First-principles data

Within ωB97X-D3(BJ), the first-order saddle point along the gas-phase oxidative-addition pathway from Ru(CO)<sub>4</sub> + CH<sub>3</sub>CH<sub>2</sub>I to Ru(C<sub>2</sub>H<sub>5</sub>)I(CO)<sub>4</sub> (on the singlet surface) is found to have an absolute value of the imaginary frequency of 531 1/cm and a net Hirshfeld charge on the first reactant moiety of -0.02 e.